First-principles data

Calculations on Mo–O bond cleavage in MoO₂(OH)-OMoO₂OH (a cluster model of MoO₃) by H₂O₂ in aqueous solution with the reagent's O–O bond left intact (1 M etchant, 3 more waters treated explicitly, bond from the metal to the incoming group forms first) with PBE0-D3(BJ)/SMD//B3LYP-D4 (remark: this method missed its lab check; the metal has fewer neighbors than in many solids, so may react far more easily than its film; the metal may hold too few waters; ωB97M-V's barriers on metals are below measured ones; forms with a further bridge, which can be much lower, were left out) yield a Gibbs free energy barrier at 25 °C (largest rise from the reactants or any preceding minimum) of 45.8 kJ/mol and a log10 of the per-bond transition state theory rate in s⁻¹ at 25 °C in 1 M etchant of 4.8.

Calculations on aqueous-phase Ge–H bond breaking by the HF₂⁻ ion in Ge(GeH₃)F₂-H (a molecular model of germanium) (associative attack at 1 molar etchant, with 3 more water molecules included explicitly) with ωB97M-V/SMD//B3LYP-D4 (remark: this method missed its lab check; ωB97M-V's barriers for Ge and SiGe are far above those from measured etch rates) yield a Gibbs free energy barrier at 25 °C (largest rise from the reactants or any preceding minimum) of 108.4 kJ/mol, a log10 of the per-bond transition state theory rate in s⁻¹ at 25 °C in 1 M etchant of -6.2 and a base-10 logarithm of the second-order rate constant per bond in L/(mol·s) from the Eyring equation at 25 °C and infinite dilution of -6.2.

With PBE0-D3(BJ)/SMD//B3LYP-D4, we obtain for the aqueous cleavage of the Si-O bond of Si(C3H7)(OH)2-OSiH3 (a cluster model of a low-k film or a silane's monolayer) by HF2⁻ (associative attack at 1 molar etchant, with 3 more water molecules included explicitly) (remark: this method missed its lab check; a lower path may exist) a Gibbs free energy barrier at 25 °C (largest rise from the reactants or any preceding minimum) of 67.8 kJ/mol and a log10 of the per-bond transition state theory rate in s⁻¹ at 25 °C in 1 M etchant of 0.9.

With ωB97M-V/C-PCM//B3LYP-D4, we obtain for the cleavage of the Si-N bond in Si(OH)₃-NHSi(OH)₃ (a Si3N4 model cluster) by aqueous F⁻ (associative attack at 1 molar etchant, with 3 more water molecules included explicitly) (remark: this method missed its lab check; ωB97M-V's Si-N barriers are far below those from measured etch rates) a Gibbs free energy barrier at 25 °C (largest rise from the reactants or any preceding minimum) of 42.9 kJ/mol and a log10 of the per-bond transition state theory rate in s⁻¹ at 25 °C in 1 M etchant of 5.3.

With ωB97M-V/C-PCM//B3LYP-D4, we obtain for the aqueous oxidation of the Si-H bond of Si(SiH3)3-H (a cluster model of silicon) by H2O2 with F⁻ (3 further explicit waters, etchant at 1 mol/L, its parts already together, a second alternative to the lowest path found, one-step oxidation) (remark: this method missed its lab check) a Gibbs free energy barrier at 25 °C (largest rise from the reactants or any preceding minimum) of 138.8 kJ/mol.

With LC-ωPBE-D3(BJ)/SMD//B3LYP-D4, we obtain for the aqueous-phase oxidation of SiF₃-SiH₃ (a model cluster for silicon) by HO₂⁻ at the Si-Si bond (extra explicit H2O: 3, etchant: 1 mol/L, path: alternative to lowest found, mechanism: multistep oxidation) (remark: this method missed its lab check) a Gibbs free energy barrier at 25 °C (largest rise from the reactants or any preceding minimum) of 70.8 kJ/mol.

With PBE0-D3(BJ)/SMD//B3LYP-D4, we obtain for the aqueous oxidation of the Si-Si bond of Si(SiH3)(NH2)(OH)-SiH3 (a cluster model of silicon with nitrogen) by H2O2 (extra explicit H2O: 3, etchant: 1 mol/L, reaction type: multistep oxidation) (remark: this method missed its lab check) a Gibbs free energy barrier at 25 °C (largest rise from the reactants or any preceding minimum) of 55.6 kJ/mol and a log10 of the per-bond transition state theory rate in s⁻¹ at 25 °C in 1 M etchant of 3.0.

Calculations on the aqueous cleavage of the Si-C bond of Si(OSiH3)3-CH3 (a cluster model of a low-k organosilicate) by two HF (3 further explicit waters, etchant at 1 mol/L, its parts already together, associative path) with ωB97M-V/C-PCM//B3LYP-D4 (remark: this method missed its lab check) yield a Gibbs free energy barrier at 25 °C (largest rise from the reactants or any preceding minimum) of 190.5 kJ/mol and a lg(k/s⁻¹) per bond from Eyring theory at 25 °C and c(preassociated etchant) = 1 mol/L of -20.6.

Calculations on the aqueous cleavage of the Si-O bond of Si(OSi(OH)3)2(OH)-OSi(OH)3 (a cluster model of SiO2) by acid hydrolysis with H3O⁺ (associative attack at 1 molar etchant, with 3 more water molecules included explicitly) with ωB97M-V/SMD//B3LYP-D4 (remark: this method missed its lab check; probably too high, as the hydronium must stay beside the bond) yield a Gibbs free energy barrier at 25 °C (largest rise from the reactants or any preceding minimum) of 92.9 kJ/mol, a log10 of the per-bond transition state theory rate in s⁻¹ at 25 °C in 1 M etchant of -3.5 and a base-10 logarithm of the second-order rate constant per bond in L/(mol·s) from the Eyring equation at 25 °C and infinite dilution of -3.5.

Calculations on the aqueous cleavage of the Si-H bond of Si(SiH3)F2-H (a cluster model of silicon) by OH⁻ (3 further explicit waters, etchant at 1 mol/L, an alternative to the lowest path found, associative path) with ωB97M-V/SMD//B3LYP-D4 (remark: this method missed its lab check; rough, as a constrained structure stands in for a saddle) yield a Gibbs free energy barrier at 25 °C (largest rise from the reactants or any preceding minimum) of 77.8 kJ/mol.

Calculations on aqueous-phase Ge–H bond breaking by the OH⁻ ion in GeH(GeH₃)(OH)-H (a molecular model of germanium) (associative alternative to the lowest reaction path identified, at 1 M etchant with 3 more explicit waters) with r²SCAN-D4/SMD//B3LYP-D4 (remark: this method missed its lab check; ωB97M-V's barriers for Ge and SiGe are far above those from measured etch rates) yield a Gibbs free energy barrier at 25 °C (largest rise from the reactants or any preceding minimum) of 95.9 kJ/mol.

Calculations on Si–O bond scission in Si(OSiH₃)₃-OH, a molecular model of SiO₂, via acidic hydrolysis with H₃O⁺ in water (associative attack at 1 molar etchant, with 3 more water molecules included explicitly) with LC-ωPBE-D3(BJ)/SMD//B3LYP-D4 (remark: this method missed its lab check; probably too high, as the hydronium must stay beside the bond) yield a Gibbs free energy barrier at 25 °C (largest rise from the reactants or any preceding minimum) of 78.7 kJ/mol and a log10 of the per-bond transition state theory rate in s⁻¹ at 25 °C in 1 M etchant of -1.0.